Simulation summary

With PBEsol ΔSCF on r2SCAN+rVV10 geometries, we obtain for a C atom (in C4H12NSi; bonded to 3 H and C; one of 3 alike) of the adsorbed product of the step O-H* + SiH2(NHtBu)2 → O-SiH2(NHtBu)* + tBuNH2 on hydroxylated α-cristobalite SiO₂(101) (single silanols, 4.9 OH/nm²) (θ = 0.61 nm⁻²) (remark: not checked against measurements; the product may have lower forms) a core-level C 1s binding-energy shift (relative to C bonded to 3 H and C in gaseous SiH2(NHtBu)2) of 0.11 eV.